Computed values

| Formula | Symmetry | System | Method | Result |
|---|---|---|---|---|
| ordered In0.25Al0.75Sb | P3m1, no. 156 | (11-20) plane strained biaxially by +1% | PET-OMat-S (machine-learned potential) | lowest optical phonon at the zone centre (negative if imaginary) 32.74 cm⁻¹ |
| MgScV2N | P4/mmm, no. 123 | - | r2SCAN | density of states within about 0.2 eV of the Fermi level 0.785 states/eV per atom; Drude plasma energy (mean over directions) 3.084 eV; Drude plasma energy (in the basal plane) 2.594 eV; Drude plasma energy (along c) 3.882 eV; resistivity times mean free path, ρλ (mean over directions) 15.06 10⁻¹⁶ Ω m²; resistivity times mean free path, ρλ (in the basal plane) 18.82 10⁻¹⁶ Ω m² |